First-principles data

DFT (r2SCAN) run on Al2SnNi4Y (R-3m) finished: cell volume per atom = 15.6 Å^3/atom
MS-PBEl run on Co5Nb (Cmmm), NM calculation finished: N(E) within ~0.4 eV of E_F = 1.207 states/eV per atom
HSE06+D3(BJ) run on Pt4SnS3Se7 (P3m1) (remark: doubtful: it includes the strain energy of another functional's geometry) finished: E_form = -0.44 eV atom⁻¹
DFT (PBEsol) run on Ag7AuAl2Sb (Cm) finished: N(E) within ~0.4 eV of E_F = 0.290 states/eV per atom
r²SCAN+rVV10 run on SnPbSe2 (Amm2), +1% uniaxial deformation along [010] finished: strain energy per atom = 0.490 meV per atom, axial stress under uniaxial loading (tensile positive) = 0.598 GPa
AM05 run on Ta3NbMo2 (I4/mmm) finished: N(E) within ~0.4 eV of E_F = 1.006 states/eV per atom
DFT (r2SCAN) run on BS (P63mc) (remark: doubtful: it includes the strain energy of another functional's geometry) finished: E_form = 0.47 eV atom⁻¹
DFT (r2SCAN) run on ilmenite-type SnZnO3, uniaxial ε_[0001] = +1%, ε_⊥ = 0 finished: strain energy per atom = 0.692 meV per atom, axial stress under uniaxial loading (tensile positive) = 2.218 GPa
rev-vdW-DF2 run on Sn2NbSSe5 (P3m1) finished: cell volume per atom = 24.1 Å^3/atom
hybrid DFT (HSE06) run on tetragonal rutile SnO2, -3% (100) biaxial strain finished: average electron effective mass = 0.25 m0; vs experimental value: unstrained SnO2 (P42/mnm): electron mass 0.3 m_e (density-of-states)
evGW0@r²SCAN run on Nb3TaGa4O16 (C2) finished: theoretical direct gap E_g,dir = 5.314 eV
DFT (PBEsol) run on GeSn8C (R3m), under 1 GPa finished: cell volume per atom = 29.1 Å^3/atom
r²SCAN+D3(BJ) run on Pt2TiS4Te2 (C2/m) (remark: doubtful: the gap is so narrow that the bands may be inverted) finished: direction-averaged hole mass m_h (harmonic mean) = 0.373 m0
TASK run on In6AsP5 (P31m), +4.5% shear deformation between [11-20] and [1-100] finished: theoretical direct gap E_g,dir = 1.471 eV
DFT (PBEsol) run on SiTe2 (Pa-3), +1.6% uniaxial deformation along [111] finished: cell volume per atom = 25.4 Å^3/atom
DFT (PBEsol) run on In2Zn5S8 (I-4m2) finished: average electron effective mass = 0.17 m0